First-principles data

At the DFT (r2SCAN) level, C (Fd-3m) (under uniaxial compression along [110], all other stress components relaxed) shows a distance between the C-C neighbours that the load stretches most (at 10% compressive strain) of 1.538 Å, a distance between the C-C neighbours that the load stretches most (at 12% compressive strain) of 1.536 Å, a distance between the C-C neighbours that the load stretches most (at 14% compressive strain) of 1.534 Å, a distance between the C-C neighbours that the load stretches most (at 16% compressive strain) of 1.531 Å, a distance between the C-C neighbours that the load stretches most (at 18% compressive strain) of 1.528 Å and a distance between the C-C neighbours that the load stretches most (at 20% compressive strain) of 1.525 Å.

According to r²SCAN + spin-orbit coupling, Y3AlC3 (Pmma) (r2SCAN structure, axes b < a < c) (remark: without dispersion, so weakly bound layers or chains may lie too far apart) has a ballistic conductance per area (across the (111) plane) of 0.349 ×10¹⁵ S/m².

At the r²SCAN+rVV10 on rescaled rev-vdW-DF2 geometries level, Si substituting for one Ir atom 2.2 Å beneath the stepped Ir(211) surface (remark: the same calculation in rev-vdW-DF2 missed its lab check on pure metals) shows a substitution energy (Si taken from solid Si, Ir returned to solid Ir) of -0.89 eV and a segregation energy (from the like site 4.6 Å deep, negative if this site is favored) of -0.60 eV.

At the LAK on r²SCAN geometries level, an O atom (bonded to 1 In, 1 Ga and 2 Zn; 3.06 Å from the defect) at an O vacancy (charge +2; the missing O was bonded to 1 In and 2 Ga; nearest metals In at 2.0 Å, Ga at 2.7 Å, Ga at 3.0 Å, Ga at 3.2 Å and Ga at 3.7 Å) in amorphous InGaZnO4 of low density (4.75 g/cm³) (remark: such values missed their lab check; a learned potential made the glass; includes a lasting rearrangement of the glass) shows a quadrupole coupling C_Q of ¹⁷O of 3.89 MHz.

According to DFT (r2SCAN), interstitial H in amorphous In-Ga-Zn-O with an In:Ga:Zn atomic ratio of 1:3:6 (charge state -1, H bonded to Ga (1.64 Å) and Zn (1.92 Å), closest O 2.42 Å away from H) (remark: a learned potential made the glass; this method's wavenumbers just missed their lab check) has a highest harmonic wavenumber of H of 1619 cm-1 and a Bader charge of H of -0.45 e.

According to r²SCAN + transition-state theory, an O vacancy in amorphous In-Ga oxide (In:Ga = 1:5) (180-atom sample no. 2) (remark: a learned potential made the glass; not checked against measurements) has an activation energy of the defect's diffusivity (charge +2, 100 to 400 °C) of 1.68 eV and a log10 of the diffusivity's Arrhenius prefactor in cm²/s (charge +2, 100 to 400 °C) of -1.8.

According to r²SCAN+rVV10, the reaction SiCl2(g) + CH3* → CH2(SiHCl2)* (insertion in a surface bond) at a surface C atom at a step's edge on stepped (0001) surface of 4H-SiC (bilayer step height), all other surface sites capped by H (H on an adjacent C, 2.62 nm² surface cell) has a length of the new Si-C bond in the product of 1.88 Å and a length of the new Si-H bond in the product of 1.47 Å.

According to HSE06+D3(BJ)//r²SCAN+rVV10, Ni_2 cluster on the clean GaAs(110) surface (best structure found, including reacted configurations) (remark: the same calculation in r2SCAN+rVV10 missed its lab check; an atom lies within the surface; it reacts with the surface, and a lower structure may well be missing) has a binding energy per atom against isolated adatoms (positive if bound) of -0.04 eV and a binding energy per atom against free atoms (positive if bound) of 2.88 eV.

According to hybrid DFT (HSE06), Ni substituting for Si in zincblende Si0.5Ge0.5 (F-43m) (ordered alloy, total magnetic moment 2 μB for q = 0 and 1 μB for q = -1) (remark: the same atoms are lower as another defect; the spin is unsure; such energies were too low in their lab check) has a vertical emission energy if radiative (electron capture at charge 0) of 0.61 eV, a vertical photoionization energy (electron release from charge -1) of 0.88 eV, a vertical emission energy if radiative (hole capture at charge -1) of 0.21 eV and a vertical photoionization energy (hole release from charge 0) of 0.49 eV.

At the r²SCAN-D4//ωB97X-D3(BJ) level, the MoOCl4···Si(NH2)(OSiH3)3 reactant complex on the gas-phase pathway to MoO(NH2)Cl3 + SiCl(OSiH3)3 (singlet; second reactant: a molecular model of an amino group on oxide; surface modeled: silicon oxynitride) (remark: not checked against measurements) shows an enthalpy at 298 K relative to the separated reactants of -73.7 kJ/mol.

At the RPBE//r²SCAN+rVV10 level, the reaction Al* + 3 F* + 3 SiI4(g) → AlI3(g) + 3 SiFI3(g) at the added Al atom (originally bonded to 5 F) on AlF3/α-AlF3(01-12) with one AlF3 unit added (surface unit cell of 1.92 nm²) (remark: r2SCAN+rVV10 missed its lab check on which materials etch) shows an overall reaction energy per atom removed of 1.19 eV.

According to DFT (r2SCAN), an O atom (bonded to 1 In and 3 Zn; 2.66 Å from the defect) at an O vacancy holding two H (charge 0; as two H on metals; the missing O was bonded to 2 In and 2 Zn; nearest metals Zn at 1.8 Å, In at 2.2 Å, In at 2.4 Å, Zn at 3.0 Å and Ga at 3.4 Å) in a-InGaZnO (In:Ga:Zn = 1:1:2) (remark: such values missed their lab check; a learned potential made the glass) has a quadrupole coupling C_Q of ¹⁷O of 1.13 MHz and a field-gradient asymmetry η of 0.47.

At the rev-vdW-DF2 level, the band of the N-H stretch of weakly hydrogen-bonded NH bonded to Mo and Si (one mode per cell) at the reacting site after the step N-H* + MoO2Cl2 → N-MoO2Cl* + HCl on Si(100)-(2×1) with coadsorbed NH2 and H (one pair per dimer, all NH2 along one edge of the dimer row) (1.2 nm² supercell) (remark: the product may have lower forms) shows a harmonic wavenumber of 3043 cm-1.

At the harmonic transition-state theory on rev-vdW-DF2 level, O2* → 2 O* on acac-precovered Rh(111) (1.3 acac/nm²) (1.57 nm² cell, acac: acetylacetonate) (remark: this method missed its lab check on clean surfaces' barriers) shows a log10 of the forward rate constant in s⁻¹ (200 °C) of 12.7, a log10 of the forward rate constant in s⁻¹ (300 °C) of 12.8, a log10 of the forward rate constant in s⁻¹ (400 °C) of 12.8 and a log10 of the backward rate constant in s⁻¹ (300 °C, per site at unit coverages) of -10.1.

At the optB88-vdW//rev-vdW-DF2 level, the elementary step Ta(NH2)I2(ad) → TaI2(ad) + NH2(ad) on ε-TaN(10-11) terminated by N atoms (remark: the same calculation in rev-vdW-DF2 missed its lab check) shows an activation barrier from the adsorbed reactant of 0.73 eV.

According to RPBE on rescaled PBEsol geometries, the Cl adatom on the (0001) surface of Ru (P63/mmc) (unreconstructed vicinal (01-19) surface, close-packed A-type step (square microfacet), alternating A and B steps, average terrace width 10.5 Å, one Cl per 8.1 Å of step length) (remark: not checked against measurements) has a binding energy to the step (from its best terrace site to its best step site, positive if it gathers at steps) of 0.37 eV, a change in the step energy per length (on moving the Cl from the terrace to the step) of -45 meV/Å, a log10 of the ratio of its best step site's occupancy to its best terrace site's (dilute Boltzmann estimate at 25 °C) of 6.3, a log10 of the ratio of its best step site's occupancy to its best terrace site's (dilute Boltzmann estimate at 200 °C) of 4.0 and a log10 of the ratio of its best step site's occupancy to its best terrace site's (dilute Boltzmann estimate at 400 °C) of 2.8.

At the HSE06 + Boltzmann transport with a constant mean free path level, AuBe5 (F-43m) (r2SCAN structure) (remark: not checked against measurements) shows a transverse orbital magnetoresistance Δρ/ρ (averaged over three axes, with field times mean free path at 100 T nm) of 0.30 %, a transverse orbital magnetoresistance Δρ/ρ (averaged over three axes, with field times mean free path at 1000 T nm) of 17 %, a longitudinal orbital magnetoresistance Δρ/ρ (averaged over three axes, with field times mean free path at 100 T nm) of 0.27 % and a longitudinal orbital magnetoresistance Δρ/ρ (averaged over three axes, with field times mean free path at 1000 T nm) of 8.6 %.

According to transition-state theory on rev-vdW-DF2//r²SCAN+rVV10, the reaction RuO4 → RuO3* + O* at a full inhibitor layer of benzotriazole (bound by benzotriazole → C6H4N3* + ½ H2; 5.0 per nm²), less one molecule per cell, on bare TiN(100) (1.78 nm² cell, gas at 10 Pa) (remark: not checked against measurements; from a constrained structure, not a true saddle; the adsorbed precursor is ionized, so this holds only at about one per cell; the rate leaves out the wait in a deeper state, so may be far too fast; the top may be a constrained point on the way into the layer; with estimated vibrations) has a Arrhenius activation energy of the reaction from the adsorbed state (250 °C) of 1.06 eV and a log10 of the rate constant of the reaction from the adsorbed state in s⁻¹ (250 °C) of 1.8.

According to r²SCAN+rVV10, a C atom (in CO; bonded to O, and to 3 Mo of the surface) of reacted W(CO)6 (split into C5O5W (on Mo and O) and CO (on Mo)) on Mo(110) slab with a p(2×1) array of O adatoms in threefold-coordinated hollows (½ monolayer) (surface coverage 0.89 nm⁻²) (remark: other products may be lower) has a bond length C-O of 1.17 Å, a shortest bond length C-Mo (to the surface) of 2.00 Å, a longest bond length C-Mo (to the surface) of 2.61 Å and a height above the adsorbate-free surface's top heavy atom of 0.6 Å.

At the transition-state theory on HSE06-D3(BJ)//r²SCAN+rVV10 level, the reaction [C5H13O2Si]* + Ru(tmm)(CO)3 → [C5H13O2Si]Ru(tmm)(CO)2* + CO (Ru(tmm)(CO)3 = tricarbonyl(trimethylenemethane)ruthenium) at a full inhibitor layer of trimethoxy(propyl)silane (bound by Si(nPr)(OMe)3 + H* → SiC5H13O2* + CH4O; 1.6 per nm²) on OH-terminated amorphous Ta2O5 (4.7 OH nm⁻²) (1.27 nm² surface unit cell, gas-phase pressure of 10 Pa) (remark: not checked against measurements; an unconfirmed saddle; one patch of a glass that a learned potential made; the slab has a lower form; with estimated vibrations) shows a log10 of the rate constant of the reaction from the adsorbed state in s⁻¹ (250 °C) of -5.5.

At the LDA on r²SCAN+rVV10 geometries level, a free-standing (001) film of 6 cation layers cut from tetragonal (P42/nmc) HfO2 (indexed on a 3.6 × 3.6 × 5.2 Å cell, with 2 × (O replaced by 2 F) on each face per 25 Å² cell) (remark: not checked against measurements; it may have no barrier to the lower form; only metastable) shows a surface energy (mean of both faces, relative to the crystal and free HF and H2O at 0 K) of -1.00 J/m2, an energy relative to the bulk monoclinic (P21/c) phase and free HF and H2O at 0 K of -148.9 meV per cation, an energy change from the bare film (per O replaced by 2 F, taking up HF and giving off H2O, negative if favorable) of -2.177 eV and a magnitude of the difference between its faces' vacuum levels of 0.00 eV.

At the LAK on r²SCAN geometries level, an O atom (bonded to 2 In and 1 Ga; 3.44 Å from the defect) at an O vacancy (charge +2; the missing O was bonded to 1 In and 3 Zn; nearest metals Zn at 2.2 Å, In at 2.3 Å, Zn at 2.5 Å, Zn at 2.5 Å and Zn at 3.4 Å) in a-InGaZnO (In:Ga:Zn = 3:1:2) (remark: such values missed their lab check; a learned potential made the glass) shows a quadrupole coupling C_Q of ¹⁷O of 5.38 MHz.

According to HSE06 ΔSCF on r²SCAN geometries, Br substituting for O in zincite (ZnO) (charge +1, atom: Zn with 3 O at 1.92 to 1.93 Å and 1 Br at 2.46 Å, 2.5 Å from the defect) (remark: such values missed their lab check, which had only other elements) has a core-level Zn 2p binding-energy shift (relative to the perfect crystal) of 0.96 eV.

At the hybrid DFT (HSE06) level, MoSn2 (P6222) (r2SCAN structure) shows a product ρλ of resistivity and mean free path (constant mean free path, along a) of 24.9 ×10⁻¹⁶ Ω m², a product ρλ of resistivity and mean free path (constant mean free path, along c) of 89.8 ×10⁻¹⁶ Ω m² and a product ρλ of resistivity and mean free path (constant mean free path, from the conductivity's mean over directions) of 32.8 ×10⁻¹⁶ Ω m².

According to rev-vdW-DF2, the band of the symmetric N-H stretch of weakly hydrogen-bonded NH2 bonded to Si (one mode per cell) at the reacting site before the step N-H* + SiH2I2 → N-SiH2I* + HI on β-Si3N4(0001) with 6.0 NH2 and 6.0 NH per nm² (1.5 nm² cell) (remark: such values missed their lab check in r2SCAN+rVV10) has a harmonic wavenumber of 3392 cm-1.

According to DFT (PBEsol), Sc-doped tetragonal (P42/nmc) Hf0.5Zr0.5O2 with Sc on 12.5% of cation sites and compensating vacancies on 3.12% of O sites (zero external stress, random alloy modelled by one Hf14Zr14Sc4O62 SQS) (remark: not checked against measurements) has a mean optical permittivity of 5.31.

At the r²SCAN-D4/SMD//B3LYP-D4 with no outer waters level, the aqueous conversion of [Ge(C2O4)(OH)3(H2O)]⁻ (distorted octahedral, singlet, ligand bound by 2 carboxyl O) to [Ge(C2O4)(OH)3]⁻ (trigonal bipyramidal, singlet, ligand bound by 2 carboxyl O) (balanced by liquid water; ligand, in any protonation state: oxalate) (remark: not checked against measurements) shows a standard Gibbs energy change at 25 °C of -10.8 kJ/mol.

At the LC-ωPBE-D3(BJ)/SMD//B3LYP-D4 level, H2O2 + Zn(OH)(OSn(OH)3)(H2O)2 = Sn(OH)3(OOH) + Zn(OH)2(H2O)2 (aqueous, left to right) (1 mol dm⁻³ in pure water, undissociated forms, no explicit solvent) (remark: checked against only a few measurements) shows a Gibbs energy of reaction at 25 °C of 20.9 kJ/mol.

According to r²SCAN+rVV10, In-doped wurtzite AlN with In on 33.3% of cation sites ((0001) growth plane, +2% biaxial strain, disorder represented by a single quasi-random Al32In16N48 supercell) (remark: not checked against measurements) has a longitudinal sound speed along c at open circuit of 8.13 km/s.

At the r²SCAN+rVV10 with HSE06 band edges level, As substituting for Cd in wurtzite CdS (optimal growth conditions for doping, As at 0 eV and Cd at -1.25 eV on a chemical-potential scale where the pure elements are 0) (remark: an unsure finite-size correction; not checked against measurements) shows a formation energy with Fermi level at valence band top (charge +3) of -0.32 eV.

At the hybrid DFT (HSE06) level, a vacancy of Al in alpha-Al2O3 (R-3c) (charge +2, spin 3/2, about C1 symmetry, nucleus: O with 1 O at 1.48 Å and 2 Al at 2.07 to 2.08 Å, 2.71 Å from the atom with the most spin) (remark: a lower, rearranged state exists; the state is in doubt) shows a principal ¹⁷O hyperfine value (smallest in size) of -1.75 MHz, a principal ¹⁷O hyperfine value (middle in size) of -5.35 MHz, a principal ¹⁷O hyperfine value (largest in size) of -8.98 MHz and a core-polarization part of the isotropic ¹⁷O hyperfine coupling of 2.95 MHz.

According to DFT (r2SCAN), Gd-doped tetragonal (P42/nmc) ZrO2 with Gd on 12.5% of cation sites and compensating vacancies on 3.12% of O sites (εxx = εyy = -2% referred to the polar phase's (001) plane, this phase's own lowest-energy orientation, one SQS realization, Zr28Gd4O62) (remark: not checked against measurements; the tetragonal cell is distorted, and is tetragonal only on average) has a shortest edge of the pseudocubic cell of 5.019 Å, a middle edge of the pseudocubic cell of 5.203 Å and a longest edge of the pseudocubic cell of 5.220 Å.